Computed values

When La2Se2S (Ibam) is calculated with r2SCAN+rVV10, the ⟨q_Bader⟩(La) is 1.88 e, the ⟨q_Bader⟩(Se) is -1.28 e and the ⟨q_Bader⟩(S) is -1.22 e.
When Ag1 Ca1 Ge2 Zn1 (I-4m2, tetragonal) is calculated with r2SCAN, the ⟨q_Bader⟩(Ca) is 1.43 e, the ⟨q_Bader⟩(Ag) is -0.32 e, the ⟨q_Bader⟩(Zn) is 0.21 e and the ⟨q_Bader⟩(Ge) is -0.66 e.